Computed values

Crystal	System	Method	Remark	Energy difference ΔE relative to the polar phase [meV per 4-atom cell]
an SnS-type monolayer of PbSnSSe (Sn and Se above, Pb and S below)	in a form with no polar shift, on its own relaxed lattice	DFT (LDA)	not checked against measurements; it has no polar well	0.01
2D SnSiSeTe sheet with the SnS prototype structure, Si and Se on the upper face and Sn and Te on the lower face	polar shift rotated to zigzag, polar-phase lattice parameters	DFT (LDA)	not checked against measurements; the gap closes away from the polar form, so it's sensitive to the k-mesh	213.21
2D SnGeSeTe sheet with the SnS prototype structure, Ge and Se on the upper face and Sn and Te on the lower face	polar shift rotated to zigzag, polar-phase lattice parameters	DFT (LDA)	not checked against measurements; the gap closes away from the polar form, so it's sensitive to the k-mesh	106.61
Janus monolayer SnGeSe2 of SnS type with Ge–Se in the top sublayer and Sn–Se in the bottom sublayer	high-symmetry nonpolar form, at the FE lattice parameters	DFT (LDA)	not checked against measurements	47.18
SnS-structured monolayer PbSe	paraelectric phase, fully relaxed	r²SCAN+rVV10	not checked against measurements; it has no polar well	0.00